[transition-state theory on r2SCAN+rVV10] bare TiN(100), reaction SiC3H9* + Cl* → SiC2H6Cl* + CH3* at a full inhibitor layer of chlorotrimethylsilane (bound by SiMe3Cl → SiC3H9* + Cl*; 2.2 per nm²), 1.78 nm² cell (remark: this method missed its lab check on layers' densities and losses; faster ways of decomposing weren't searched; the product can fall back, so it assumes a further step that takes 1 s; the products may lie far above their lowest places; with estimated vibrations): log10 of the net rate per site in s⁻¹ at 150 °C, for this reaction in the absence of competing ones = -5.7, log10 of the net rate per site in s⁻¹ at 250 °C, for this reaction in the absence of competing ones = -4.6, log10 of the net rate per site in s⁻¹ at 350 °C, for this reaction in the absence of competing ones = -3.9, log10 of the net rate per site in s⁻¹ at 450 °C, for this reaction in the absence of competing ones = -3.4
[RPBE//r2SCAN+rVV10] clean ruthenium (0001) surface, reaction C7H5O* + H2 → benzaldehyde + H* at a full inhibitor layer of benzaldehyde (bound by benzaldehyde → C7H5O* + ½ H2; 2.5 per nm²), in-plane cell area 1.57 nm² (remark: r2SCAN+rVV10 missed its lab check on layers' densities and losses; includes a rearrangement of the surface): ΔE‡ (from the adsorbed state) = 0.10 eV
[HSE06-D3(BJ)//r2SCAN+rVV10] amorphous Si3N4 with 4.3 NH2 and 4.3 NH per nm², carrying the product of CoCp(CO)2 → Co(C5H5)(CO)* + CO, reaction Co(C5H5)(CO)* + H2 → CoH(C5H5)(CO)* + H* (with that H on an atom that held the fragment), in-plane cell area 1.16 nm² (remark: not checked against measurements; a spin crossing wasn't calculated; from a constrained structure, not a true saddle; its edge-sharing tetrahedra may be unusually reactive; its electronic state is in doubt; one patch of a glass that a learned potential made; the precursor's own reaction is doubtful; the slab has a lower form): ΔE‡ (from the adsorbed state) = 0.09 eV, saddle-point energy relative to the isolated reactants = -0.04 eV
[transition-state theory on r2SCAN+rVV10] amorphous SiO2 with 4.1 OH per nm², reaction [C2H3O2]* + RuCpEt(CO)2 → [C2H3O2]Ru(C5H5)Et(CO)* + CO (RuCpEt(CO)2 = dicarbonyl(cyclopentadienyl)(ethyl)ruthenium) at a full inhibitor layer of acetic acid (bound by AcOH + OH* → C2H3O2* + H2O; 3.4 per nm²), less one molecule per cell,, 1.45 nm² cell, gas at 10 Pa (remark: not checked against measurements; an unconfirmed saddle; one patch of a glass that a learned potential made; the slab has a lower form; with estimated vibrations): log10 of the net rate per site in s⁻¹ at 150 °C, for this reaction in the absence of competing ones = -22.8, log10 of the net rate per site in s⁻¹ at 250 °C, for this reaction in the absence of competing ones = -18.7, log10 of the net rate per site in s⁻¹ at 350 °C, for this reaction in the absence of competing ones = -15.8
[transition-state theory on rev-vdW-DF2//r2SCAN+rVV10] a-HfO2 (6.7 OH/nm²), reaction SiMe3(NEt2) → SiMe3* + NEt2* (with one of the surface's OH pulled off it and onto the Si, so that the unit has no bond to the surface; SiMe3(NEt2) = (diethylamino)trimethylsilane), A = 1.19 nm², P = 10 Pa (remark: this method missed its lab check on sticking probabilities; one patch of a glass that a learned potential made; with estimated vibrations): log10(k/s⁻¹) from the adsorbed state at 250 °C = -6.1
[r2SCAN+rVV10] bare W(110), reaction HfCl4 → HfCl3* + Cl* at a full inhibitor layer of imidazole (bound by imidazole → C3H3N2* + ½ H2; 6.1 per nm²), less one molecule per cell,, 1.48 nm² cell (remark: an unconfirmed saddle; the inhibitors move aside, over an unknown barrier): Bader atomic charge of the W atom taking part in the reaction, at the transition state = 0.13 e, Bader atomic charge of the Hf atom taking part in the reaction, at the transition state = 2.30 e, Bader atomic charge of the Cl atom taking part in the reaction, at the transition state = -0.68 e
[optB88-vdW//r2SCAN+rVV10] clean molybdenum (110) surface, reaction [C6H13S]* + MoCl5 → Cl* + [C6H13S]MoCl4* at a full inhibitor layer of hexanethiol (bound by HexSH → C6H13S* + ½ H2; 5.9 per nm²), in-plane cell area 1.54 nm² (remark: not checked against measurements; the top may be a constrained point on the way into the layer): saddle-point energy relative to the isolated reactants = 1.37 eV
[transition-state theory on HSE06-D3(BJ)//r2SCAN+rVV10] wurtzite CoO(0001) with 5.7 bridging OH per nm² (a model of cobalt's native oxide), reaction [C6H6N]* + MoO2Cl2 → Cl* + [C6H6N]MoO2Cl at a full inhibitor layer of aniline (bound by aniline + OH* → C6H6N* + H2O; 3.6 per nm²), less one molecule per cell,, 1.40 nm² cell, gas at 10 Pa (remark: not checked against measurements; an unconfirmed saddle; with estimated vibrations): activation energy of the reaction from the adsorbed state, from the local Arrhenius slope at 400 °C = 0.65 eV, log10(k/s⁻¹) from the adsorbed state at 400 °C = 8.3, decadic logarithm of the reverse reaction rate constant, k in s⁻¹, at 400 °C = 10.3, log10 of the reaction probability per surface collision at 400 °C = 0.0
[transition-state theory on optB88-vdW//r2SCAN+rVV10] clean copper (111) surface, reaction C4H3S* + H2O → thiophene + OH* at a full inhibitor layer of thiophene (bound by thiophene → C4H3S* + ½ H2; 4.7 per nm²), A = 1.48 nm², P = 10 Pa (remark: r2SCAN+rVV10 missed its lab check on layers' densities and losses; the reference surface relaxed to a lower form; the surface rearranged as it relaxed): Arrhenius-form activation energy for release of the gaseous product from the surface at 250 °C = 0.59 eV, log10 of the desorption rate constant of the gaseous product in s⁻¹ at 250 °C = 10.1
[r2SCAN+rVV10] Cu2O(100) with 5.6 bridging OH per nm² (a model of copper's native oxide), carrying the product of O-H* + CoCp2 → O-Co(C5H5)* + CpH, H2 adsorbed, in-plane cell area 1.43 nm² (remark: not checked against measurements; a bond of the adsorbed molecule is much longer than in the gas; the precursor's own reaction is doubtful): molecular adsorption energy (negative if bound) = -0.01 eV
[transition-state theory on optB88-vdW//r2SCAN+rVV10] bare Si-Co-Si-terminated CoSi2(111) surface, reaction MoO2Cl2 → MoO2Cl* + Cl* at a full inhibitor layer of (dimethylamino)trimethylsilane (bound by SiMe3(NMe2) → SiC5H14N* + H*; 2.7 per nm²), A = 1.10 nm², P = 10 Pa (remark: not checked against measurements; from a constrained structure, not a true saddle; the inhibitors move aside, over an unknown barrier; the product can fall back, so it assumes a further step that takes 1 s; the top may be a constrained point on the way into the layer; with estimated vibrations): log10 of the net rate per site in s⁻¹ at 250 °C, for this reaction in the absence of competing ones = -3.1, log10 of the net rate per site in s⁻¹ at 400 °C, for this reaction in the absence of competing ones = -5.1, log10 of the net rate per site in s⁻¹ at 550 °C, for this reaction in the absence of competing ones = -6.8
[optB88-vdW//r2SCAN+rVV10] NH2/H-terminated Si(100)-(2×1) (one of each per dimer, all NH2 on the same side of the dimer row), reaction Ru(dmbd)(CO)3 → Ru(dmbd)(CO)2* + CO (Ru(dmbd)(CO)3 = tricarbonyl(2,3-dimethylbutadiene)ruthenium), in-plane cell area 1.18 nm² (remark: r2SCAN+rVV10 missed its lab check on barriers): ΔE‡ (from the adsorbed state) = 1.54 eV, saddle-point energy relative to the isolated reactants = 0.77 eV